{"formula": "ordered Mg0.25Hg0.75Te", "sg": "P-43m", "xc": "PET-MAD-S 1.6+D3(BJ) (machine-learned potential)", "remark": "without LO-TO splitting", "highest-frequency Γ mode without LO–TO splitting [1/cm]": 249}
{"formula": "Ti3TaAl2C2", "sg": "P3m1", "xc": "OFR2", "density of states within about 0.2 eV of the Fermi energy [states/eV per atom]": 0.353}
{"formula": "Cs2SrGe2Se2S2", "sg": "C2/m", "case": "on the lattice of Cs2SrSn2Se2S2", "xc": "PBEsol", "remark": "doubtful", "relative permittivity εr (electronic contribution, averaged over directions)": 6.077, "directionally averaged long-wavelength refractive index": 2.465}
{"formula": "Fe3Co4Ge (iron cobalt germanide)", "sg": "P4/mmm", "case": "at 8 GPa", "xc": "r2SCAN+rVV10", "atomic volume [Å^3/atom]": 11.0}